Simulation summary

r²SCAN gives Pd3S (Cmcm) (+2% biaxial strain in the (010) plane, other dimensions held) a density of states within about 0.2 eV of the Fermi energy of 0.377 states/eV per atom, an energy difference ΔE with respect to the unstrained lattice of 10.22 meV/atom and an average in-plane stress (σ$_{xx}$ + σ$_{yy}$)/2 (tensile > 0) of 4.861 GPa. optB88-vdW predicts that LaPt$_{2}$Pb$_{2}$ (P4/nmm, tetragonal) has a density of states within about 0.2 eV of the Fermi energy of 0.614 states/eV per atom. r²SCAN+SOC predicts that La2ZrO2 (I4/mmm) has a density of states within about 0.2 eV of the Fermi energy of 1.442 states/eV per atom. optB88-vdW predicts that CuTi$_{4}$Al$_{5}$ (P4/mmm, tetragonal) ([001]–[110] shear strain: +2.25%) has a density of states within about 0.2 eV of the Fermi energy of 0.736 states/eV per atom. GGA-PBEsol predicts that hcp Mg (P63/mmc) (+1% biaxial strain in the (0001) plane) (remark: doubtful) has a density of states within about 0.2 eV of the Fermi energy of 0.383 states/eV per atom. GGA-PBEsol gives Ca$_{2}$Ir$_{3}$Si (R-3m, rhombohedral) a density of states within about 0.2 eV of the Fermi energy of 0.619 states/eV per atom. optB88-vdW gives In$_{4}$N$_{2}$AsSb (P-4m2, tetragonal) (ε_[100] = +1%, uniaxial) a density of states within about 0.2 eV of the Fermi energy of 0.250 states/eV per atom. LDA predicts that CaTl$_{2}$As$_{2}$ (P6$_{3}$/mmc, hexagonal) has a density of states within about 0.2 eV of the Fermi energy of 0.075 states/eV per atom. LDA+U predicts that cubic PbVO$_{3}$ (Pm-3m, cubic) has a density of states within about 0.2 eV of the Fermi energy of 0.296 states/eV per atom, a spin polarization around the Fermi energy of 100 % and a maximum atom-resolved spin moment of 1.133 μB. HSEsol predicts that Pt$_{2}$Ag$_{3}$ (I4/mmm, tetragonal) has a density of states within about 0.2 eV of the Fermi energy of 0.306 states/eV per atom. r²SCAN+D3(BJ) predicts that TaMo$_{2}$S$_{3}$Se$_{3}$ (Cm, monoclinic) ((001) in-plane biaxial strain of +1%) has a density of states within about 0.2 eV of the Fermi energy of 0.317 states/eV per atom, an energy difference ΔE with respect to the unstrained lattice of 1.313 meV/atom and an average in-plane stress (σ$_{xx}$ + σ$_{yy}$)/2 (tensile > 0) of 1.215 GPa. GGA-PBEsol gives Mo$_{3}$B$_{2}$ (P4/mbm, tetragonal) a density of states within about 0.2 eV of the Fermi energy of 0.487 states/eV per atom. HSE predicts that SnBiS (C2/m, monoclinic) has a density of states within about 0.2 eV of the Fermi energy of 0.142 states/eV per atom. OFR2 gives FeTe (P6$_{3}$/mmc, hexagonal) a density of states within about 0.2 eV of the Fermi energy of 0.882 states/eV per atom, a mean Fermi speed of 2.832 10⁵ m/s, a spin polarization around the Fermi energy of -28.64 % and a maximum atom-resolved spin moment of 1.918 μB. In experiments on FeTe (P4/nmm), the ordered moment is 2 μB (for Fe, approximate value, slight excess Fe, neutron diffraction). r²SCAN+SOC gives CrNbF$_{6}$ (P4/mmm, tetragonal) (FM state) a density of states within about 0.2 eV of the Fermi energy of 0.334 states/eV per atom, a maximum atom-resolved spin moment of 3.121 μB and a maximum absolute local orbital moment of 0.082 μB. HSE predicts that InGe2Te3 (Immm) (+3% biaxial strain in the (001) plane) has a density of states within about 0.2 eV of the Fermi energy of 0.356 states/eV per atom. GGA-PBEsol gives Ni$_{2}$CuSn (Fm-3m, cubic) a density of states within about 0.2 eV of the Fermi energy of 0.535 states/eV per atom and a mean Fermi speed of 6.257 10⁵ m/s. GGA-PBEsol predicts that Ag$_{2}$Ga$_{3}$Sn (C2/m, monoclinic) has a density of states within about 0.2 eV of the Fermi energy of 0.375 states/eV per atom. r²SCAN+D3(BJ) gives PtSeTe (P6$_{3}$mc, hexagonal) a density of states within about 0.2 eV of the Fermi energy of 0.548 states/eV per atom. r²SCAN predicts that an atomically thin sheet of SnSeTe has a density of states within about 0.2 eV of the Fermi energy of 0.179 states/eV per atom. r²SCAN gives Pd$_{4}$Co$_{5}$ (I4/mmm, tetragonal) (treated as non-magnetic) a density of states within about 0.2 eV of the Fermi energy of 2.491 states/eV per atom and a total energy with respect to the ferromagnetically initialised solution of 778.5 meV per Co atom. GGA-PBEsol gives Ti4IrNi3 (R-3m) (+1.6% biaxial strain in the (0001) plane, other dimensions held) a density of states within about 0.2 eV of the Fermi energy of 1.285 states/eV per atom, an energy difference ΔE with respect to the unstrained lattice of 9.030 meV/atom and an average in-plane stress (σ$_{xx}$ + σ$_{yy}$)/2 (tensile > 0) of 6.312 GPa. WC gives HfZrRuCo (F-43m, cubic) a density of states within about 0.2 eV of the Fermi energy of 0.591 states/eV per atom, a mean Fermi speed of 3.950 10⁵ m/s, a spin polarization around the Fermi energy of 36.85 % and a maximum atom-resolved spin moment of 0.980 μB. GGA-PBEsol gives NbIr2Co (Ama2) (on the lattice of WIr2Co) a density of states within about 0.2 eV of the Fermi energy of 0.570 states/eV per atom, an isotropic shear modulus μ (Hill approximation) of 184.4 GPa, an E$_{VRH}$ of 471.5 GPa, a VRH Poisson's ratio of 0.279, an aggregate compressional wave velocity V$_{P}$ of 6.014 km/s and a polycrystalline transverse sound velocity of 3.331 km/s.